Computed values

Q: What does rev-vdW-DF2 give for Ni(dmap)2 adsorbed on Al/Ni-terminated NiAl(110) precovered with 2.4 CH3 per nm² (1.64 nm² cell, dmap: 1-dimethylamino-2-propoxide) (remark: this method missed its lab check on clean surfaces)?
A: The adsorption energy (negative if bound) is -1.89 eV and the change in adsorption energy from the clean surface (positive if weaker) is 0.14 eV.

Task: estimate the optB88-vdW//rev-vdW-DF2 result for H2O2 adsorbed on the Ir(111) surface with 1.9 preadsorbed EtCp ligands per nm² (1.61 nm² cell) (remark: the same calculation in rev-vdW-DF2 missed its lab check on clean surfaces).
Answer: adsorption energy (negative if bound) -0.76 eV

Q: What does optB88-vdW//rev-vdW-DF2 give for adsorbed Ni(CH2CHCH2)2 on the Ni-terminated δ-phase Ni2Si(100) slab (lattice parameters b < a < c) with a preadsorbed SiCl coverage of 8.6 nm⁻² (1.05 nm² cell) (remark: the same calculation in rev-vdW-DF2 missed its lab check on clean surfaces; the layer has a lower arrangement that the search missed)?
A: The adsorption energy (negative if bound) is -0.67 eV.

Task: estimate the RPBE-D3//r²SCAN+rVV10 result for SiH(NMe2)3 adsorbed on fluorinated anatase TiO2(101), with 5.2 terminal F and 5.2 bridging F per nm² (coverage 0.86 per nm², intact) (remark: not checked against measurements; the gap nearly closes, so it's sensitive to the cell and method; at best metastable, as a reacted form is lower in r2SCAN+rVV10).
Answer: adsorption energy (negative if bound) -1.07 eV

Q: What does ωB97M-V//r²SCAN+rVV10 give for benzene adsorbed on Si(111), with one H on each top Si atom (coverage 0.87 per nm², intact) (remark: not checked against measurements)?
A: The adsorption energy (negative if bound) is -0.40 eV.

Q: What does r²SCAN+rVV10//rev-vdW-DF2 give for Ru(acac)2(CO)2 adsorbed on Al-terminated RuAl(100) precovered with 2.5 CH3 per nm² (1.61 nm² cell, acac: acetylacetonate) (remark: the same calculation in rev-vdW-DF2 missed its lab check on clean surfaces)?
A: The adsorption energy (negative if bound) is -4.35 eV and the change in adsorption energy from the clean surface (positive if weaker) is 0.10 eV.

Q: What does ωB97M-V//r²SCAN+rVV10 give for O3 adsorbed on Ge(100)-(2×1) with one SH and one H per dimer, all SH on the same side of the row (coverage 0.78 per nm², intact) (remark: not checked against measurements; at best metastable, as a reacted form is lower in r2SCAN+rVV10; a bond of the surface opens)?
A: The adsorption energy (negative if bound) is -1.26 eV.

Q: What does RPBE-D3//r²SCAN+rVV10 give for acetylacetone (enol) adsorbed on fluorinated monoclinic ZrO2(001), with 7.5 bridging F per nm² (coverage 0.93 per nm², intact) (remark: not checked against measurements)?
A: The adsorption energy (negative if bound) is -1.07 eV.

Q: What does rev-vdW-DF2 give for atomic N adsorbed on Cu(100), with half a layer of Cl in fourfold hollows (c(2×2)) (coverage 0.99 per nm²) (remark: not checked against measurements)?
A: The adsorption energy (negative if bound) is -3.32 eV and the adsorption energy (against half a free N2 molecule) is 1.84 eV.

Task: estimate the RPBE//rev-vdW-DF2 result for CH3 adsorbed on Si-terminated NbSi2(10-12) precovered with 7.8 CH3 per nm² (1.53 nm² cell) (remark: the same calculation in rev-vdW-DF2 missed its lab check on clean surfaces; the surface itself rearranges; the layer rearranges into a higher form than its reference, and a lower one may exist; may include a further rebuilding of the surface).
Answer: adsorption energy (negative if bound) -1.09 eV and change in adsorption energy from the clean surface (positive if weaker) 0.94 eV

Q: What does r²SCAN+rVV10//rev-vdW-DF2 give for adsorbed CH3 on Ru(0001) (cyclopentadienyl precoverage 1.9 nm⁻²) (1.59 nm² cell) (remark: the same calculation in rev-vdW-DF2 missed its lab check on clean surfaces)?
A: The adsorption energy (negative if bound) is -2.29 eV.

Task: estimate the rev-vdW-DF2 result for Co(acac)3 adsorbed on Co/Si-terminated CoSi(100) precovered with 5.1 Cl per nm² (1.56 nm² cell, acac: acetylacetonate) (remark: this method missed its lab check on clean surfaces).
Answer: adsorption energy (negative if bound) -0.69 eV

Q: What does RPBE//rev-vdW-DF2 give for CH3OH on I-precovered Mo(321) (5.4 I/nm²) (1.11 nm² cell) (remark: the same calculation in rev-vdW-DF2 missed its lab check on clean surfaces)?
A: The adsorption energy (negative if bound) is 0.42 eV and the change in adsorption energy from the clean surface (positive if weaker) is 0.87 eV.

Task: estimate the optB88-vdW//rev-vdW-DF2 result for additional I adatom on Rh(111) already carrying 5.0 I atoms/nm² (1.01 nm² cell) (remark: the same calculation in rev-vdW-DF2 missed its lab check on clean surfaces).
Answer: adsorption energy (negative if bound) -2.30 eV and change in adsorption energy from the clean surface (positive if weaker) 1.01 eV

Q: What does r²SCAN+rVV10 give for SiH(NMe2)3 adsorbed on amorphous HfO2 with 6.7 F per nm² (coverage 0.84 per nm², intact) (remark: not checked against measurements; one small patch, and a learned potential made the glass; the surface is metastable, as it has a lower form)?
A: The adsorption energy (negative if bound) is -2.09 eV.

Q: What does rev-vdW-DF2 give for CH3CHCHN(CH3)CH3(ads) on the mixed Ni–Si termination of NiSi(010) (unit cell edges b < a < c) (remark: this method missed its lab check)?
A: The adsorption energy (negative if bound) is -1.96 eV and the formation energy (against CH4(g), NH3(g) and H2(g)) is 3.03 eV.

Q: What does r²SCAN+rVV10//rev-vdW-DF2 give for IrCl(CO)3 adsorbed on Si-terminated IrSi(011) (axes b < a < c) precovered with 7.6 I per nm² (1.57 nm² cell) (remark: the same calculation in rev-vdW-DF2 missed its lab check on clean surfaces)?
A: The adsorption energy (negative if bound) is -0.71 eV.

Task: estimate the RPBE-D3//r²SCAN+rVV10 result for H2O2 adsorbed on bare bixbyite In2O3(111) (coverage 0.56 per nm², intact) (remark: at best metastable, as a reacted form is lower in r2SCAN+rVV10).
Answer: adsorption energy (negative if bound) -0.89 eV

Q: What does r²SCAN+rVV10 give for N2O on α-cristobalite SiO2(101) with 4.9 F/nm² (coverage 0.61 per nm², intact) (remark: not checked against measurements)?
A: The adsorption energy (negative if bound) is -0.24 eV.

Task: estimate the RPBE//rev-vdW-DF2 result for atomic Cl adsorbed on Al/Co-terminated CoAl(110) precovered with 6.6 Cl per nm² (0.91 nm² cell) (remark: the same calculation in rev-vdW-DF2 missed its lab check on clean surfaces).
Answer: adsorption energy (negative if bound) -2.22 eV and change in adsorption energy from the clean surface (positive if weaker) 1.02 eV

Task: estimate the RPBE//rev-vdW-DF2 result for CH3F(ads) on Mo5Si3(110) with Si termination (remark: the same calculation in rev-vdW-DF2 missed its lab check).
Answer: adsorption energy (negative if bound) 0.14 eV and formation energy (against CH4(g), HF(g) and H2(g)) 1.35 eV

Q: What does rev-vdW-DF2//r²SCAN+rVV10 give for SiMe3Cl adsorbed on hydroxylated MgO(111), with 13.1 bridging OH per nm² (coverage 1.09 per nm², intact) (remark: not checked against measurements)?
A: The adsorption energy (negative if bound) is -0.39 eV.

Q: What does RPBE-D3//r²SCAN+rVV10 give for Ta(NMe2)5 adsorbed on hydroxylated hexagonal La2O3(0001), with 10.0 OH per nm² (coverage 0.83 per nm², intact) (remark: not checked against measurements; one of several forms of this termination; the surface is metastable, as it has a lower form; a bond of the surface opens)?
A: The adsorption energy (negative if bound) is -1.39 eV.

Task: estimate the RPBE//rev-vdW-DF2 result for Co(iPr-amd)2 adsorbed on Si-terminated CoSi2(111) precovered with 6.1 Co per nm² (1.49 nm² cell, iPr-amd: N,N'-diisopropylacetamidinate) (remark: the same calculation in rev-vdW-DF2 missed its lab check on clean surfaces; the program warned about an electronic state; may be bound too weakly, as this method favours another spin).
Answer: adsorption energy (negative if bound) 0.19 eV

Q: What does RPBE//rev-vdW-DF2 give for SiH2I2 adsorbed on Si-terminated MnP-type RhSi(011) (axes b < a < c) precovered with 8.8 Cl per nm² (1.58 nm² cell) (remark: the same calculation in rev-vdW-DF2 missed its lab check on clean surfaces)?
A: The adsorption energy (negative if bound) is 1.47 eV.

Q: What does r²SCAN+rVV10 give for Mo(CO)6 on GaN(0001) where each top Ga atom carries either OH (three in four) or H2O (one in four) (coverage 0.95 per nm², intact) (remark: not checked against measurements; the slab has an unscreened polarization field; the surface is metastable, as it has a lower form)?
A: The adsorption energy (negative if bound) is -0.44 eV.

Q: What does rev-vdW-DF2 give for TiF3 adsorbed on the (131) surface of C54-phase TiSi2 with mixed Si/Ti termination (lattice parameters a < b < c) (remark: this method missed its lab check)?
A: The adsorption energy (negative if bound) is -3.93 eV and the formation energy (against Ti(s), HF(g) and H2(g)) is -7.13 eV.

Task: estimate the r²SCAN+rVV10//rev-vdW-DF2 result for the WOCl4 adsorbate on a tetragonal WSi2(112) slab with Si termination and a pre-existing W adlayer of 18.5 atoms nm⁻² (1.24 nm² cell) (remark: the same calculation in rev-vdW-DF2 missed its lab check on clean surfaces; an adsorbed state may be short-lived; it may split as it lands; the layer is metastable).
Answer: adsorption energy (negative if bound) -8.15 eV

Q: What does r²SCAN+rVV10 give for OH adsorbed on chlorinated α-Al2O3(0001), with 5.1 terminal Cl and 5.1 bridging OH per nm² (coverage 0.73 per nm², intact) (remark: not checked against measurements)?
A: The adsorption energy (negative if bound) is -1.36 eV.

Q: What does optB88-vdW//rev-vdW-DF2 give for the SiH2I2 adsorbate on the silicon-terminated (111) face of NiSi2 already covered by 15.6 additional silicon atoms per square nanometer (1.15 nm² cell) (remark: the same calculation in rev-vdW-DF2 missed its lab check on clean surfaces)?
A: The adsorption energy (negative if bound) is -0.58 eV and the change in adsorption energy from the clean surface (positive if weaker) is 0.06 eV.

Task: estimate the rev-vdW-DF2//r²SCAN+rVV10 result for GaMe3 adsorbed on 4H-SiC(000-1), with one H on each top C atom (coverage 1.02 per nm², intact) (remark: not checked against measurements).
Answer: adsorption energy (negative if bound) -0.41 eV

Task: estimate the vdW-DF2 result for N2H4 on clean Ti(0001) (coverage 0.84 per nm², intact) (remark: the same calculation in r2SCAN+rVV10 missed its lab check; at best metastable, as a reacted form is lower in r2SCAN+rVV10).
Answer: adsorption energy (negative if bound) -1.33 eV